First-principles data

Cu2VO3(AsO4) in Cm by r²SCAN+U → As 4p orbital occupancy per atom 1.1, occupied As 4p band center relative to the valence band maximum -4.88 eV, O 2p orbital occupancy per atom 5.0, occupied O 2p band center relative to the valence band maximum -2.58 eV
barium iridate (BaIrO3) in Cmcm by r²SCAN → largest local spin moment inside an integration sphere 0.37 Bohr magnetons, stabilization energy of the best altermagnetic state over the best competing magnetic state -14 meV per magnetic atom
Rb5Ce2Cl12 in C2/m by r²SCAN+U → ΔH_f -2.32 eV atom⁻¹
Au2PdAl in P4/mmm by r²SCAN → principal EFG component V_zz at the Pd site -5.84 ×10²¹ V/m², asymmetry parameter of the electric field gradient at Pd 0.00, size of the Pd NMR quadrupolar coupling C_Q 93.2 MHz, maximum palladium nuclear quadrupole resonance (NQR) frequency 28.0 MHz, principal EFG component V_zz at the Al site 0.44 ×10²¹ V/m², asymmetry parameter of the electric field gradient at Al 0.00
FePt6Au in P4/mmm by r²SCAN → average volume of iron atoms by Bader partitioning 9.3 Å³, average volume of platinum atoms by Bader partitioning 16.1 Å³, average volume of gold atoms by Bader partitioning 15.7 Å³
C12H30N8O6Pt in P-1 by r²SCAN+rVV10 → effective hole mass along a direction tilted 15° from the c axis 1.6 m_e, m_h* (15° from b*) 12 m_e
Ca5Sn2As6 in Pbam by r²SCAN+rVV10 → electron DOS effective mass 0.18 m_e, CB effective density of states at 300 K 1.9e+18 per cm³, energy difference between the first and second conduction bands 0.25 eV, m_h* 0.39 m_e, DOS effective mass m*_DOS (holes) 0.72 m_e, N_v at 300 K 1.5e+19 per cm³
RbPbMnCl5 in C2/c by HSE → max abs(m) in Mn atomic spheres 4.35 Bohr magnetons